Mo3ReS8 (Pm), sheet, 1 layer | PBE+D3(BJ) | work function Φ: 4.25 eV
Li₂GaPTe, slab cut parallel to the (110) plane, thickness: approx. 10 Å, indexing: ordered cell, substitution: Cu for outermost Li | DFT (PBEsol) | work function Φ: 4.91 eV
VCrAs2 (Pmc21), (110) surface, 14.4 Å film | DFT (PBEsol) | work function Φ: 4.81 eV
YSc₂N₃ (10-10) (P-3m1, No. 164), thickness t = 8.5 Å | DFT (PBEsol) | work function Φ: 3.65 eV